Crystal, Case, Theory, Remark, Result
gas-phase reaction Ti(C5Me5)H(OMe)2 → Ti(C5Me5)(OMe) + MeOH, -, ωB97M-V//PBE0-D3(BJ), not checked against measurements; the saddle lies below the separated products; the program warned about an electronic state; the products need a change of spin, activation enthalpy at 298 K (one step) 222.3 kJ/mol; Gibbs energy of activation at 298 K and 1 bar (one step) 222 kJ/mol; Gibbs energy of activation at 500 K and 1 bar (one step) 221 kJ/mol; Gibbs energy of activation at 700 K and 1 bar (one step) 221 kJ/mol
metathesis reaction SiH3N(CH3)2 + SiCl4 → SiH2ClN(CH3)2 + SiHCl3 in the gas phase, -, CCSD(T)//ωB97X-D3(BJ), not checked against measurements, "activation enthalpy at 298 K (from separated reactants, singlet path) 145.9 kJ/mol"
gas-phase protolysis Mo(N(CH3)2)4 + HCl → Mo(N(CH3)2)3Cl + HN(CH3)2, -, PW6B95-D3(BJ)//ωB97X-D3(BJ), the same calculation in ωB97M-V missed its lab check on activation energies, "activation enthalpy at 298 K (from separated reactants, singlet path) -7.6 kJ/mol"
gas-phase reaction MoO2(iPr-amd)2 + H2 → MoO2H(iPr-amd) + HiPr-amd, "iPr-amd: N,N'-diisopropylacetamidinato", PBE0-D3(BJ), not checked against measurements, "activation enthalpy at 298 K (one step, from separated reactants) 124.7 kJ/mol; activation entropy at 298 K and 1 bar (one step, from separated reactants) -134 J/(mol K)"
"Ta((CH3)3CN)(N(CH3)2)3 + CH3OH → Ta((CH3)3CNH)(N(CH3)2)3(CH3O) (addition, gas phase)", -, PW6B95-D3(BJ)//ωB97X-D3(BJ), not checked against measurements, "activation enthalpy at 298 K (from separated reactants, singlet path) 8.3 kJ/mol"
gas-phase reaction InH2(OEt) → InH + EtOH, -, ωB97M-V//PBE0-D3(BJ) in PySCF, not checked against measurements, activation enthalpy at 298 K (one step) 186.1 kJ/mol
gas-phase reaction Si(CH3)3(NHSi(CH3)3) + cyclo[OSiH2OSiH2OSiH2OSiH2] → Si(CH3)3(NHSiH2OSiH2OSiH2OSiH2OSi(CH3)3), second reactant: a molecular model of a siloxane ring of four Si; surface modeled: silica, PBE0-D3(BJ)//ωB97X-D3(BJ), not checked against measurements, "activation enthalpy at 298 K (from separated reactants, singlet path) 107.3 kJ/mol"
protolytic elimination of CH4 from Al(CH3)3 + CH3OH to form Al(CH3O)(CH3)2 in the gas phase, -, ωB97M-V//ωB97X-D3(BJ), this method missed its lab check on activation energies, "activation enthalpy at 298 K (from separated reactants, singlet path) -21.6 kJ/mol"